DFT results

Ba3GaAs (space group C2/m) | r2SCAN+rVV10 | DOS at E_F: 0.21 per eV per atom